harmonic transition-state theory on RPBE//rev-vdW-DF2 gives the reaction Ru(acac)(CO)2* → Ru(acac)(CO)* + CO* on Al-terminated RuAl(100) (acac: acetylacetonate) a log10 of the forward rate coefficient in s⁻¹ at 200 °C of -3.1, a log10 of the forward rate coefficient in s⁻¹ at 300 °C of -0.2, a log10 of the forward rate coefficient in s⁻¹ at 400 °C of 1.8 and a log10 of the reverse reaction rate per site in s⁻¹ at unit coverages and 300 °C of 7.7. harmonic transition-state theory on optB88-vdW//rev-vdW-DF2 predicts that the elementary step COH* → OH* + C* over Rh(111) in the presence of 6.0 preadsorbed O* per nm² (1.01 nm² cell) (remark: the same calculation in rev-vdW-DF2 missed its lab check on clean surfaces' barriers) has a log10 of the forward rate coefficient in s⁻¹ at 200 °C of -7.6, a log10 of the forward rate coefficient in s⁻¹ at 300 °C of -4.1, a log10 of the forward rate coefficient in s⁻¹ at 400 °C of -1.6 and a log10 of the reverse reaction rate per site in s⁻¹ at unit coverages and 300 °C of 6.2. harmonic transition-state theory on r2SCAN+rVV10//rev-vdW-DF2 predicts that the reaction of adsorbed Ru(OH) with adsorbed H to give adsorbed Ru and adsorbed H2O on the (10-11) surface of ruthenium (remark: the same calculation in rev-vdW-DF2 missed its lab check on barriers; the saddle is only one stage's, and another may be higher; DFT didn't follow the whole path) has a log10 of the site-normalized forward rate constant in s⁻¹ at unit coverages, 200 °C of -3.6, a log10 of the site-normalized forward rate constant in s⁻¹ at unit coverages, 300 °C of -0.8, a log10 of the site-normalized forward rate constant in s⁻¹ at unit coverages, 400 °C of 1.2 and a log10 of the reverse reaction rate per site in s⁻¹ at unit coverages and 300 °C of 9.7. harmonic transition-state theory on RPBE//rev-vdW-DF2 gives NH2NH* dissociation to NHNH* + H* at the (321) surface of molybdenum a log10 of the forward rate coefficient in s⁻¹ at 200 °C of 5.3, a log10 of the forward rate coefficient in s⁻¹ at 300 °C of 6.7, a log10 of the forward rate coefficient in s⁻¹ at 400 °C of 7.7 and a log10 of the reverse reaction rate per site in s⁻¹ at unit coverages and 300 °C of -0.6. harmonic transition-state theory on RPBE//rev-vdW-DF2 gives dissociation of adsorbed CH3Br into CH3* and Br* on Si-terminated C54 TiSi2(111) (remark: the reactant is unbound in this method, so this means little) a log10 of the forward rate coefficient in s⁻¹ at 200 °C of 5.2, a log10 of the forward rate coefficient in s⁻¹ at 300 °C of 6.6 and a log10 of the forward rate coefficient in s⁻¹ at 400 °C of 7.5. harmonic transition-state theory on RPBE//rev-vdW-DF2 gives the IrH(CO)3* fragmentation step giving IrH(CO)2* + CO* on an Ir(111) slab a log10 of the forward rate coefficient in s⁻¹ at 200 °C of 12.8, a log10 of the forward rate coefficient in s⁻¹ at 300 °C of 12.8, a log10 of the forward rate coefficient in s⁻¹ at 400 °C of 12.8 and a log10 of the reverse reaction rate per site in s⁻¹ at unit coverages and 300 °C of 7.4. harmonic transition-state theory on r2SCAN+rVV10//rev-vdW-DF2 predicts that dissociation of adsorbed CH2C(CH)NCH into CHC(CH)NCH* and H* on Si-terminated CoSi2(111) (remark: the same calculation in rev-vdW-DF2 missed its lab check on barriers) has a log10 of the forward rate coefficient in s⁻¹ at 200 °C of 5.1, a log10 of the forward rate coefficient in s⁻¹ at 300 °C of 6.6, a log10 of the forward rate coefficient in s⁻¹ at 400 °C of 7.6 and a log10 of the reverse reaction rate per site in s⁻¹ at unit coverages and 300 °C of 8.4. harmonic transition-state theory on optB88-vdW//rev-vdW-DF2 gives the decomposition BN* → B* + N* on the Si-terminated RhSi(011) slab (MnP prototype, axes b < a < c) (remark: the same calculation in rev-vdW-DF2 missed its lab check on barriers) a log10 of the forward rate coefficient in s⁻¹ at 200 °C of -17.3, a log10 of the forward rate coefficient in s⁻¹ at 300 °C of -12.0, a log10 of the forward rate coefficient in s⁻¹ at 400 °C of -8.3 and a log10 of the reverse reaction rate per site in s⁻¹ at unit coverages and 300 °C of 6.7. harmonic transition-state theory on optB88-vdW//rev-vdW-DF2 predicts that the decomposition of surface-bound Ta(C2H4)F4 to surface-bound TaF4 and C2H4 on aluminum-terminated Al3Ta(110) (remark: the same calculation in rev-vdW-DF2 missed its lab check on barriers) has a log10 of the forward rate coefficient in s⁻¹ at 200 °C of 4.9, a log10 of the forward rate coefficient in s⁻¹ at 300 °C of 6.6, a log10 of the forward rate coefficient in s⁻¹ at 400 °C of 7.7 and a log10 of the reverse reaction rate per site in s⁻¹ at unit coverages and 300 °C of 8.5. harmonic transition-state theory on optB88-vdW//rev-vdW-DF2 gives H atom transfer from adsorbed W(OH)Cl4 to the Si-terminated (112) surface of tetragonal WSi2, leaving WOCl4* (remark: the same calculation in rev-vdW-DF2 missed its lab check on barriers; the surface itself rearranges; only an estimate, as no saddle converged) a log10 of the forward rate coefficient in s⁻¹ at 200 °C of 4.8, a log10 of the forward rate coefficient in s⁻¹ at 300 °C of 6.2 and a log10 of the forward rate coefficient in s⁻¹ at 400 °C of 7.3. harmonic transition-state theory on optB88-vdW//rev-vdW-DF2 predicts that the CHNH* fragmentation step giving CH* + NH* on an Ni(111) slab (remark: the same calculation in rev-vdW-DF2 missed its lab check on barriers) has a log10 of the forward rate coefficient in s⁻¹ at 200 °C of 4.4, a log10 of the forward rate coefficient in s⁻¹ at 300 °C of 5.9, a log10 of the forward rate coefficient in s⁻¹ at 400 °C of 7.0 and a log10 of the reverse reaction rate per site in s⁻¹ at unit coverages and 300 °C of 1.6. harmonic transition-state theory on optB88-vdW//rev-vdW-DF2 predicts that the reaction Zr(Cp)* → Zr* + (Cp)* on Si-terminated ZrSi2(021) (axes c < a < b) (remark: the same calculation in rev-vdW-DF2 missed its lab check on barriers; the saddle has no imaginary mode on a rigid slab; the surface itself rearranges; DFT didn't follow the whole path) has a log10 of the forward rate coefficient in s⁻¹ at 200 °C of -19.7, a log10 of the forward rate coefficient in s⁻¹ at 300 °C of -14.2, a log10 of the forward rate coefficient in s⁻¹ at 400 °C of -10.3 and a log10 of the reverse reaction rate per site in s⁻¹ at unit coverages and 300 °C of 2.5. harmonic transition-state theory on rev-vdW-DF2 predicts that the reaction CoCl2* + Si* → CoCl* + SiCl* on Co/Si-terminated CoSi(100) (remark: this method missed its lab check on barriers; the saddle is only one stage's, and another may be higher; the barrier may be too low, as DFT didn't follow the whole path; DFT didn't follow the whole path) has a log10 of the site-normalized forward rate constant in s⁻¹ at unit coverages, 200 °C of 8.8, a log10 of the site-normalized forward rate constant in s⁻¹ at unit coverages, 300 °C of 9.7 and a log10 of the site-normalized forward rate constant in s⁻¹ at unit coverages, 400 °C of 10.3. harmonic transition-state theory on optB88-vdW//rev-vdW-DF2 predicts that CH2* → CH* + H* on the N-terminated ε-TaN(10-11) surface (remark: the same calculation in rev-vdW-DF2 missed its lab check on barriers) has a log10 of the forward rate coefficient in s⁻¹ at 200 °C of 9.7, a log10 of the forward rate coefficient in s⁻¹ at 300 °C of 10.3, a log10 of the forward rate coefficient in s⁻¹ at 400 °C of 10.7 and a log10 of the reverse reaction rate per site in s⁻¹ at unit coverages and 300 °C of 3.3. harmonic transition-state theory on RPBE//rev-vdW-DF2 gives the reaction CH2CH* → CH2* + CH* on Si-terminated PtSi(011) (axes b < a < c) a log10 of the forward rate coefficient in s⁻¹ at 200 °C of -13.0, a log10 of the forward rate coefficient in s⁻¹ at 300 °C of -8.7 and a log10 of the forward rate coefficient in s⁻¹ at 400 °C of -5.6. harmonic transition-state theory on optB88-vdW//rev-vdW-DF2 gives the fragmentation of Ti(CH3C(CH2)CH3)(CH3)Cl2 into Ti(CH3)Cl2 and CH3C(CH2)CH3 (all adsorbed) on the aluminum-terminated (110) facet of Al3Ti (remark: the same calculation in rev-vdW-DF2 missed its lab check on barriers; the saddle is mainly another motion than the bond's breaking) a log10 of the forward rate coefficient in s⁻¹ at 200 °C of 4.6, a log10 of the forward rate coefficient in s⁻¹ at 300 °C of 6.0, a log10 of the forward rate coefficient in s⁻¹ at 400 °C of 7.0 and a log10 of the reverse reaction rate per site in s⁻¹ at unit coverages and 300 °C of 4.9. harmonic transition-state theory on RPBE//rev-vdW-DF2 predicts that the reaction Al(C2H5)2* + ScI3* → Al(C2H5)2I* + ScI2* on the Al/Sc-terminated Al3Sc(111) surface (remark: a lower path, on which other bonds change too, may exist) has a log10 of the site-normalized forward rate constant in s⁻¹ at unit coverages, 200 °C of -1.4, a log10 of the site-normalized forward rate constant in s⁻¹ at unit coverages, 300 °C of 0.9 and a log10 of the site-normalized forward rate constant in s⁻¹ at unit coverages, 400 °C of 2.6. harmonic transition-state theory on rev-vdW-DF2 predicts that cleavage of a bond to H in BHOCH(CH2N(CH3)2)(CH3)* forming BOCH(CH2N(CH3)2)(CH3)* and H* on copper (111) (remark: this method missed its lab check on barriers) has a log10 of the forward rate coefficient in s⁻¹ at 200 °C of 9.7, a log10 of the forward rate coefficient in s⁻¹ at 300 °C of 10.3, a log10 of the forward rate coefficient in s⁻¹ at 400 °C of 10.8 and a log10 of the reverse reaction rate per site in s⁻¹ at unit coverages and 300 °C of 10.2. harmonic transition-state theory on optB88-vdW//rev-vdW-DF2 predicts that the reaction CH3CH2C* → CH3CHC* + H* on Al-terminated γ-TiAl(110) (remark: the same calculation in rev-vdW-DF2 missed its lab check on barriers) has a log10 of the forward rate coefficient in s⁻¹ at 200 °C of 3.7, a log10 of the forward rate coefficient in s⁻¹ at 300 °C of 5.3, a log10 of the forward rate coefficient in s⁻¹ at 400 °C of 6.4 and a log10 of the reverse reaction rate per site in s⁻¹ at unit coverages and 300 °C of 4.1. harmonic transition-state theory on rev-vdW-DF2 gives the reaction Mo(NH3)I* → MoI* + NH3* on Mo/N-terminated β-Mo2N(001) (remark: this method missed its lab check on barriers) a log10 of the forward rate coefficient in s⁻¹ at 200 °C of 4.9, a log10 of the forward rate coefficient in s⁻¹ at 300 °C of 6.3 and a log10 of the forward rate coefficient in s⁻¹ at 400 °C of 7.2. harmonic transition-state theory on optB88-vdW//rev-vdW-DF2 gives CH3NC* dissociation to CH2NC* + H* at the (110) surface of tungsten (remark: the same calculation in rev-vdW-DF2 missed its lab check on barriers) a log10 of the forward rate coefficient in s⁻¹ at 200 °C of 3.7, a log10 of the forward rate coefficient in s⁻¹ at 300 °C of 5.2, a log10 of the forward rate coefficient in s⁻¹ at 400 °C of 6.3 and a log10 of the reverse reaction rate per site in s⁻¹ at unit coverages and 300 °C of 5.5. harmonic transition-state theory on rev-vdW-DF2 gives the reaction Si2H6* → 2 SiH3* on Si-terminated TiSi(210) (axes b < c < a) (remark: this method missed its lab check on barriers; an adsorbate has partly split) a log10 of the forward rate coefficient in s⁻¹ at 200 °C of 7.4, a log10 of the forward rate coefficient in s⁻¹ at 300 °C of 8.4 and a log10 of the forward rate coefficient in s⁻¹ at 400 °C of 9.1. harmonic transition-state theory on RPBE//rev-vdW-DF2 predicts that *Ti(CH3)2 → *Ti(CH2)(CH3) + *H on the N/Ti-terminated TiN(100) facet (remark: the barrier may be too low, as DFT didn't follow the whole path) has a log10 of the forward rate coefficient in s⁻¹ at 200 °C of 4.0, a log10 of the forward rate coefficient in s⁻¹ at 300 °C of 5.6 and a log10 of the forward rate coefficient in s⁻¹ at 400 °C of 6.8. harmonic transition-state theory on rev-vdW-DF2 predicts that the elementary step CH3CH* → CH3C* + H* on the Ru/Si-terminated (110) surface of RuSi in the CsCl structure type (remark: this method missed its lab check on barriers) has a log10 of the forward rate coefficient in s⁻¹ at 200 °C of 12.1, a log10 of the forward rate coefficient in s⁻¹ at 300 °C of 12.3, a log10 of the forward rate coefficient in s⁻¹ at 400 °C of 12.4 and a log10 of the reverse reaction rate per site in s⁻¹ at unit coverages and 300 °C of 9.6. harmonic transition-state theory on RPBE//rev-vdW-DF2 predicts that the reaction OH* → H* + O* on Si-terminated Mo5Si3(110) has a log10 of the forward rate coefficient in s⁻¹ at 200 °C of 2.9, a log10 of the forward rate coefficient in s⁻¹ at 300 °C of 4.6, a log10 of the forward rate coefficient in s⁻¹ at 400 °C of 5.9 and a log10 of the reverse reaction rate per site in s⁻¹ at unit coverages and 300 °C of -1.1. harmonic transition-state theory on optB88-vdW//rev-vdW-DF2 gives the dissociation of SiF3I* into SiF2I* and F* on Si-terminated hexagonal MoSi2(10-11) (remark: the same calculation in rev-vdW-DF2 missed its lab check on barriers; a lower path, on which other bonds change too, may exist; further bonds break past the saddle) a log10 of the forward rate coefficient in s⁻¹ at 200 °C of 0.5, a log10 of the forward rate coefficient in s⁻¹ at 300 °C of 2.5, a log10 of the forward rate coefficient in s⁻¹ at 400 °C of 4.0, a log10 of the reverse reaction rate per site in s⁻¹ at unit coverages and 300 °C of -2.4 and a log₁₀ of the surface reaction probability per collision from the gas phase at 300 °C of -10.2. harmonic transition-state theory on r2SCAN+rVV10//rev-vdW-DF2 gives CH3CCH2* dissociation to CH2CCH2* + H* at the (0001) surface of cobalt (remark: the same calculation in rev-vdW-DF2 missed its lab check on barriers) a log10 of the forward rate coefficient in s⁻¹ at 200 °C of 7.7, a log10 of the forward rate coefficient in s⁻¹ at 300 °C of 8.7 and a log10 of the forward rate coefficient in s⁻¹ at 400 °C of 9.3. harmonic transition-state theory on optB88-vdW//rev-vdW-DF2 gives the reaction Al(CH3)2Cl* → Al(CH3)2* + Cl* on Al-terminated θ-CuAl2(001) precovered with 6.8 CH3 per nm² (1.46 nm² cell) (remark: the same calculation in rev-vdW-DF2 missed its lab check on clean surfaces' barriers; the surface itself rearranges; the layer rearranges into a higher form than its reference, and a lower one may exist; the saddle is mainly another motion than the bond's breaking) a log10 of the forward rate coefficient in s⁻¹ at 200 °C of -0.6, a log10 of the forward rate coefficient in s⁻¹ at 300 °C of 1.4, a log10 of the forward rate coefficient in s⁻¹ at 400 °C of 2.8, a log10 of the reverse reaction rate per site in s⁻¹ at unit coverages and 300 °C of 8.8 and a log10 of the reactive uptake coefficient at 300 °C, excluding site blocking by the layer of -10.0. harmonic transition-state theory on r2SCAN+rVV10//rev-vdW-DF2 gives *SiI2CH2CHCH2 → *SiICH2CHCH2 + *I on the Ni/Si-terminated NiSi(111) facet (remark: the same calculation in rev-vdW-DF2 missed its lab check on barriers) a log10 of the forward rate coefficient in s⁻¹ at 200 °C of 11.6, a log10 of the forward rate coefficient in s⁻¹ at 300 °C of 11.8 and a log10 of the forward rate coefficient in s⁻¹ at 400 °C of 11.9. harmonic transition-state theory on RPBE//rev-vdW-DF2 gives dissociation of adsorbed SiF3I into SiF3* and I* on Si-terminated NbSi2(10-12) (remark: the reactant is unbound in this method, so this means little) a log10 of the forward rate coefficient in s⁻¹ at 200 °C of 10.0, a log10 of the forward rate coefficient in s⁻¹ at 300 °C of 10.4 and a log10 of the forward rate coefficient in s⁻¹ at 400 °C of 10.7. harmonic transition-state theory on optB88-vdW//rev-vdW-DF2 gives the reaction SiI2N(C(CH3)(NCH(CH3)2))(CH(CH3)2)* → iPr-amd* + SiI2* on Ni-terminated δ-Ni2Si(100) (axes b < a < c) (iPr-amd: N,N'-diisopropylacetamidinate) (remark: the same calculation in rev-vdW-DF2 missed its lab check on barriers) a log10 of the forward rate coefficient in s⁻¹ at 200 °C of 7.5, a log10 of the forward rate coefficient in s⁻¹ at 300 °C of 8.4 and a log10 of the forward rate coefficient in s⁻¹ at 400 °C of 9.0. harmonic transition-state theory on optB88-vdW//rev-vdW-DF2 gives scission of surface-bound Rh(CO)2 into surface-bound Rh(CO) and CO on the Al/Rh termination of RhAl(110) (remark: the same calculation in rev-vdW-DF2 missed its lab check on barriers) a log10 of the forward rate coefficient in s⁻¹ at 200 °C of 6.5, a log10 of the forward rate coefficient in s⁻¹ at 300 °C of 7.7, a log10 of the forward rate coefficient in s⁻¹ at 400 °C of 8.5 and a log10 of the reverse reaction rate per site in s⁻¹ at unit coverages and 300 °C of 9.8.